Hg₃InI₄(201) surface (Cmcm) was studied in r2SCAN+rVV10, where its surface energy γ equals 0.2 J m⁻².

thallium bismuth selenide (R3̄m) was studied in r2SCAN+rVV10, where its formation energy equals -0.5 eV atom⁻¹.